r²SCAN + SOC predicts that Li2ThSnBr8 in P-1 has a valence-band spin-splitting energy of 0.00 meV, a k-linear spin-splitting coefficient of the valence band of 0.00 eV Å, a conduction-band spin splitting of 0.00 meV and a spin-splitting coefficient α_CB of 0.00 eV Å. r²SCAN + SOC gives C6H5Cl3KNO5Ru in P-1 a valence-band spin-splitting energy of 0.00 meV, a k-linear spin-splitting coefficient of the valence band of 0.00 eV Å, a conduction-band spin splitting of 0.00 meV and a spin-splitting coefficient α_CB of 0.00 eV Å. r²SCAN + SOC gives NASICON-type Na3Sc2(PO4)3 in Cc a valence-band spin-splitting energy of 0.00 meV and a conduction-band spin splitting of 0.00 meV. r²SCAN + SOC predicts that K2B12H12 in Fm-3 has a valence-band spin-splitting energy of 0.00 meV, a k-linear spin-splitting coefficient of the valence band of 0.00 eV Å, a conduction-band spin splitting of 0.00 meV and a spin-splitting coefficient α_CB of 0.00 eV Å. r²SCAN + SOC predicts that C8H10Br2Cl4N6O2Pd in P-1 has a valence-band spin-splitting energy of 0.00 meV, a k-linear spin-splitting coefficient of the valence band of 0.00 eV Å, a conduction-band spin splitting of 0.00 meV and a spin-splitting coefficient α_CB of 0.00 eV Å. r²SCAN + SOC gives Li4CaP2 in R-3m a valence-band spin-splitting energy of 0.00 meV, a k-linear spin-splitting coefficient of the valence band of 0.00 eV Å, a conduction-band spin splitting of 0.00 meV and a spin-splitting coefficient α_CB of 0.00 eV Å. r²SCAN + SOC gives CaIn2O4 in Cmcm a valence-band spin-splitting energy of 0.00 meV, a k-linear spin-splitting coefficient of the valence band of 0.00 eV Å, a conduction-band spin splitting of 0.00 meV and a spin-splitting coefficient α_CB of 0.00 eV Å. r²SCAN + SOC predicts that CaCl2·H2O in Pnma has a valence-band spin-splitting energy of 0.00 meV, a k-linear spin-splitting coefficient of the valence band of 0.00 eV Å, a conduction-band spin splitting of 0.00 meV and a spin-splitting coefficient α_CB of 0.00 eV Å.